AlN, scandium at the aluminum position complexed with yttrium at the aluminum position, charge -1, spin 1/2, about C1 symmetry, nucleus: Al with 4 N at 1.86 to 1.93 Å, 3.04 Å from the atom with the most spin; PBEsol on HSE06 geometries (remark: the isotropic part lacks core polarization); ²⁷Al Fermi contact coupling A_iso: 23.9 MHz; b(²⁷Al) = (A_∥ − A_iso)/2: 6.22 MHz
θ-Al2O3 (C2/m), magnesium at the aluminum position, charge 0, spin 1/2, on the Al site with 6 O at a mean 1.93 Å, about C1 symmetry, nucleus: Al with 4 O at 1.73 to 1.83 Å, 1.83 Å from the atom with the most spin; hybrid DFT (HSE06) (remark: HSE06, which gave the structure, may spread the hole too far; the isotropic part lacks core polarization); ²⁷Al Fermi contact coupling A_iso: -22.3 MHz; b(²⁷Al) = (A_∥ − A_iso)/2: 1.27 MHz
monoclinic ZrO2 (P21/c), aluminum at the zirconium position complexed with yttrium at the zirconium position, charge -1, spin 1/2, about C1 symmetry, nucleus: Al with 6 O at 1.86 to 2.12 Å, part of the defect, 1.89 Å from the atom with the most spin; PBEsol on HSE06 geometries (remark: this charge is never the stable one; the isotropic part lacks core polarization); ²⁷Al Fermi contact coupling A_iso: -12.3 MHz; b(²⁷Al) = (A_∥ − A_iso)/2: 0.77 MHz
4H-SiC, aluminum at the silicon position complexed with boron at the carbon position, 4H polytype, charge -1, spin 1/2, on the hexagonal site of Si and the quasi-cubic site of C, about Cs symmetry, nucleus: Al with 3 C at 1.96 Å and 1 B at 2.12 Å, part of the defect, 2.12 Å from the atom with the most spin; r2SCAN on HSE06 geometries (remark: the isotropic part lacks core polarization); ²⁷Al Fermi contact coupling A_iso: 80.3 MHz; b(²⁷Al) = (A_∥ − A_iso)/2: 27.9 MHz
zircon-type HfSiO4, aluminum at the silicon position complexed with yttrium at the hafnium position, charge -1, spin 1/2, about Cs symmetry, nucleus: Al with 4 O at 1.70 to 1.79 Å, part of the defect, 1.79 Å from the atom with the most spin; r2SCAN on HSE06 geometries (remark: the isotropic part lacks core polarization); ²⁷Al Fermi contact coupling A_iso: -24.5 MHz; b(²⁷Al) = (A_∥ − A_iso)/2: 1.22 MHz